Calculated properties

Calculations on HgI2Br [P1] with rVV10 yield a G_VRH of 4.60 GPa, an E_VRH of 12.42 GPa, a maximum zone-centre vibrational frequency of the computational cell of 205.6 cm⁻¹ and a Hill-averaged Poisson ratio of 0.349.
With MACE-MPA-0 (machine-learned potential), we obtain for Ag₂BaP₂ [I4/mmm, #139] a lowest optical-branch frequency at the BZ center (negative for an imaginary mode) of 53.63 cm⁻¹.
With DFT-PBEsol, we obtain for ZrNi2B2 [I4/mmm] a bulk modulus of 250 GPa.
Calculations on BaNiF6 [R-3] with DFT-PBEsol yield an electron effective mass m* of 2.99 mₑ.
Calculations on InAl2N3 [P3m1] (+2% uniaxial strain along [0001]) with DFT-r2SCAN yield a calculated VBM–CBM gap of 1.39 eV.
With DFT-PBEsol, we obtain for TaW4Mo [P-3m1] a ρλ figure of merit for c-axis transport of 9.143 10⁻¹⁶ Ω m², a Hill-averaged Poisson ratio of 0.300, a longitudinal acoustic velocity (polycrystalline average) of 5.222 km s⁻¹, a transverse acoustic velocity vT in polycrystalline form of 2.793 km s⁻¹ and a Debye temperature from elastic wave velocities of 369.5 K.
Calculations on BeRb₂Cs₂AsP [R3m, #160] (+1.5% biaxial strain in the (0001) plane) with DFT-r2SCAN yield a unit cell dimension a of 6.034 Å, a lattice parameter c of 27.23 Å, a density of 3.201 g/cm^3, a mean nearest-neighbour distance of 2.939 Å, a min. P–1NN distance of 1.984 Å and a longest P–X distance (X = first-shell neighbor) of 1.984 Å.
Calculations on SnPb₅S₅Se [P3m1, #156] (+3.6% biaxial strain in the (0001) plane, other dimensions held) with DFT-r2SCAN (remark: without LO-TO splitting) yield a top zone-centre optical mode of 216 cm⁻¹.